fifth transition state in the aqueous cleavage of the Ge-N bond of GeF3-NH2 (a cluster model of the oxidised surface of a nitride of Ge) by F⁻, 3 further explicit waters, etchant at 1 mol/L, associative path; at this point: Ge-N breaks | B3LYP-D4/C-PCM | Ge-N bond distance (bond to the leaving group) 2.964 Å | modulus of the imaginary frequency ωi 155 cm⁻¹